First-principles data

Mo3Ni2O8 (10-10) surface [P63mc, #186]; r2SCAN; vacuum work function 5.17 eV